1. NaCl-type strontium selenide: GW (G0W0 from PBE) calculated E<sub>g</sub>^dir 4.194 eV; vs experiment: smallest direct gap 4.47 eV (NaCl type, single crystal, 2 K, direct gap at X point)